Simulation summary

La5In3 (I4/mcm) by PET-MAD-S 1.6 (machine-learned potential) -> lowest optical phonon at the zone centre (negative if imaginary) -36.10 cm⁻¹
Ca2Pd6Sb (C2/m) by DFT-PBEsol -> lowest optical phonon at the zone centre (negative if imaginary) 64.51 cm⁻¹
Hf4ZrC2N3 (C2/m) by PET-OMAD-S (machine-learned potential) -> lowest optical phonon at the zone centre (negative if imaginary) 118.7 cm⁻¹
HfZrAs2S2 (Imm2) by MACE-MPA-0 (machine-learned potential) -> lowest optical phonon at the zone centre (negative if imaginary) 92.32 cm⁻¹
CsRb2LaF6 (C2/m) by DFT-PBEsol -> lowest optical phonon at the zone centre (negative if imaginary) -27.66 cm⁻¹
RuCo2Ni2Al5 (P4mm) by DFT-PBEsol -> lowest optical phonon at the zone centre (negative if imaginary) 96.38 cm⁻¹
Mg4Co (C2/c) by MACE-MPA-0 (machine-learned potential) -> lowest optical phonon at the zone centre (negative if imaginary) -37.36 cm⁻¹
NiCu4Al2 (R3m) by DFT-PBEsol -> lowest optical phonon at the zone centre (negative if imaginary) 58.28 cm⁻¹
MnFe2Co8Ni (Cmm2) by MACE-MPA-0 (machine-learned potential) -> lowest optical phonon at the zone centre (negative if imaginary) 135.9 cm⁻¹
Ag8In (I4/mmm) by SevenNet-0 (machine-learned potential) -> lowest optical phonon at the zone centre (negative if imaginary) 67.34 cm⁻¹
ordered LaP0.2As0.8 (Immm) by PET-OMat-S (machine-learned potential) -> lowest optical phonon at the zone centre (negative if imaginary) 61.49 cm⁻¹
Ba3Pt7Ga2 (C2/m) by MACE-MPA-0 (machine-learned potential) -> lowest optical phonon at the zone centre (negative if imaginary) 52.42 cm⁻¹